With B2GP-PLYP-D3(BJ)//ωB97X-D3(BJ), we obtain for CH2FCH2F → CH2F + CH2F (gas phase) (parent molecule: 1,2-difluoroethane) (remark: not checked against measurements) an energy required to break the bond at T = 0 K of 3.82 eV.

With r2SCAN ΔSCF on r2SCAN+rVV10 geometries, we obtain for a surface Ni atom (bonded to 6 Al and 3 Ni, and to P of the adsorbate; 0.2 Å below the adsorbate-free surface's top heavy atom; one of 2 alike) beside reacted PCl3 (split into P (on Al and Ni) and 3 × Cl (on Al and Ni)) on clean NiAl(110) (θ = 1.08 nm⁻²) (remark: its lab check passed, but had no case like this; other products may be lower) a Ni 2p3/2 BE (vs. EF, one-point calibration to experiment) of 852.83 eV, a Ni 2p3/2 binding energy shift relative to the substrate peak of -0.05 eV, an initial-state component of the Ni 2p3/2 binding energy shift with respect to the substrate line of -0.09 eV and a final-state component of the Ni 2p3/2 CLS (referenced to the substrate line) of 0.04 eV.

Calculations on the gas-phase ion-pair formation e⁻ + MnCpF → MnCp⁺ + F⁻ + e⁻ with ωB97M-V//ωB97X-D3(BJ) (remark: not checked against measurements) yield a reaction threshold energy from thermochemistry at 0 K of 8.83 eV.

With r2SCAN meta-GGA, we obtain for an O atom (bonded to 1 In and 2 Ga; 3.42 Å from the defect) at an O vacancy (charge 0; the missing O was bonded to 4 In; nearest metals In at 1.7 Å, In at 2.1 Å, In at 2.5 Å, In at 2.6 Å and Ga at 3.8 Å) in a-InGaO (In:Ga = 1:1) (remark: not checked against measurements; a learned potential made the glass; includes a lasting rearrangement of the glass; with the core hole its sign may differ) an initial-state O 1s core-level shift (CLS) from the mean O binding energy in the defect-free film of 0.05 eV and an initial-state O 1s core-level binding energy shift relative to the same atom in the defect-free structure of -0.34 eV.

With rev-vdW-DF2, we obtain for the surface step CH2CHCHCH2* + O* → CH2CHCCH2* + OH* on the (110) face of molybdenum a C-H bond length in the transition state (breaking bond) of 1.59 Å, a H-O separation at the saddle point for the nascent bond of 1.28 Å, a magnitude of the imaginary frequency at the transition state in the rigid-slab approximation of 1554 1/cm, a net charge on the adsorbate at the saddle point (Bader partitioning) of -2.03 e and an E_ZPE(TS) − E_ZPE(IS) of -0.12 eV.

Calculations on B on Si's site next to a vacancy of Si in 4H-SiC (P63mc) (on the hexagonal site of Si and the hexagonal site of Si, net spin 3 μB at charge -2 and 2 μB at charge -3, in a metastable form at charge -3) with r2SCAN meta-GGA (remark: the spin is unsure; the pair isn't bound at some charges; such barriers missed their lab check, and real ones can be far lower) yield a classical activation energy for electron capture at charge -2, from the CC diagram of 0.00 eV and a nonradiative electron capture barrier in the Marcus approximation, charge state -2 before capture of 0.00 eV.

Calculations on the gas-phase silylation SiH2Cl2 + SiH2Cl2 → SiHCl2SiHCl2 + H2 with transition-state theory with Eckart tunneling on r2SCAN-D4//ωB97X-D3(BJ) (remark: not checked against measurements) yield a log10 k_HPL at 100 °C (k in cm³/molecule/s) of -48.6, a log10 k_HPL at 200 °C (k in cm³/molecule/s) of -41.5, a log10 k_HPL at 300 °C (k in cm³/molecule/s) of -36.8 and a log10 k_HPL at 400 °C (k in cm³/molecule/s) of -33.4.

With transition-state theory on rev-vdW-DF2//r2SCAN+rVV10, we obtain for MoCl5 adsorbed on a full inhibitor layer of aniline (bound by aniline + OH* → C6H6N* + H2O; 3.9 per nm²), less one molecule per cell, on a-Ta2O5 with an OH site density of 4.7 sites/nm² (10 Pa gas pressure, 1.27 nm² cell) (remark: not checked against measurements; one patch of a glass that a learned potential made; the adsorbed precursor is ionized, so this holds only at about one per cell; the slab has a lower form; with estimated vibrations) a log10 of the equilibrium fractional coverage by the intact molecule at 400 °C, ignoring reactions of -7.3.

Calculations on one H2 molecule in a-BN (sp²) (deepest energy well in a single cell, centered 3.05 Å from the closest atom of the undisturbed matrix, with a closest contact of 2.97 Å between H and B) with r2SCAN+rVV10 (remark: not checked against measurements; the glass is a bond-switching model; for the intact gas, which may also react with the glass) yield a ΔE_sol (free gas → dissolved state, negative if exothermic) of -0.16 eV and an E_sol(with ZPE) − E_sol(without ZPE) of 0.05 eV.

With optB88-vdW//rev-vdW-DF2, we obtain for *Ru(CH2CHCHCH2) → *Ru + *CH2CHCHCH2 on Ru(0001) (remark: the same calculation in rev-vdW-DF2 missed its lab check) an ETS − EIS, with the adsorbed reactant as initial state of 0.44 eV.

Calculations on the gas-phase dissociative electron attachment e⁻ + MnBr(CO)2 → Mn(CO)2 + Br⁻ with ωB97M-V//ωB97X-D3(BJ) (remark: not checked against measurements) yield a reaction threshold energy from thermochemistry at 0 K of 0.65 eV.

With HISS, we obtain for Cl on S's site near the interface of amorphous HfO2 on monolayer MoS2 (distance to interface 1 = 1.3 Å, in 1L-MoS2) (remark: one site in one model; a metastable level in HSE06; includes a wider rearrangement of the stack; a broken-symmetry spin state; its depth differs with its charge; the same calculation in HSE06 missed its lab check) an Et − EV (-1/-2, ML MoS2) of 1.38 eV.